First-principles data

When the complex formed by zirconium at the hafnium position and a native oxygen interstitial in ferroelectric orthorhombic HfO$_{2}$ (charge -1, spin 1/2, about C1 symmetry, nucleus: Hf with 8 O at 2.06 to 2.48 Å, 2.1 Å from the atom with the most spin) is calculated with r2SCAN on HSE06 geometries (remark: this charge is never the stable one; the electron may be partly the host's own), the ∫(ρ↑ − ρ↓) dV over the atom's Voronoi cell is -0.011 electrons. We ran HSE06 on r2SCAN geometries on an O atom (bonded to 3 In and 1 Zn; 2.79 Å from the defect) at two interstitial H from a split H2 (charge 0; as one H on metal and a hydroxyl; the metals nearest to either H are Zn at 1.6 Å, Zn at 2.4 Å, In at 2.5 Å, Zn at 2.6 Å and In at 2.7 Å) in amorphous In-Zn oxide (In:Zn = 2:1) (remark: such values missed their lab check; a learned potential made the glass) and found that its ¹⁷O quadrupolar coupling constant C_Q is 3.97 MHz. When a short-circuited Rh(111)/Hf$_{0.5}$Zr$_{0.5}$O$_{2}$(111)/Rh(111) capacitor with the film in the ferroelectric Pca2_1 phase (6 cation planes thick, ordered alloy, fcc Rh strained to fit the film, abrupt single-domain model, polarization counted from cubic fluorite, with 1/2 N added for each outermost cation at its top interface, polarized toward the top interface) is calculated with RPBE on r2SCAN+rVV10 geometries (remark: not checked against measurements), the E$_{z}$ in the film (+z along the out-of-plane polarization) is 1.4 MV/cm. We ran transition-state theory with Eckart tunneling on ωB97M-V//ωB97X-D3(BJ) on the protolytic ligand substitution of HfI$_{4}$(g) with CH$_{3}$C(O)OH(g) that produces Hf(CH$_{3}$C(O)O)I3(g) and releases HI(g) (remark: this method missed its lab check on rates) and found that its high-pressure-limit log₁₀(reaction efficiency per collision) at 100 °C is -4.8, its high-pressure-limit log₁₀(reaction efficiency per collision) at 200 °C is -4.9, its high-pressure-limit log₁₀(reaction efficiency per collision) at 300 °C is -4.9 and its high-pressure-limit log₁₀(reaction efficiency per collision) at 400 °C is -4.9.